Computed values

Calculations on neutral V(Hf) in CaMg4Hf in P-6m2 (36-atom supercell, elemental reference states) with DFT (r2SCAN) (remark: doubtful: it includes the strain energy of another functional's geometry) yield a formation energy of 0.5 eV.

Calculations on LaCuNCl in R3m with PW91 yield a volume of 24 Å³/atom.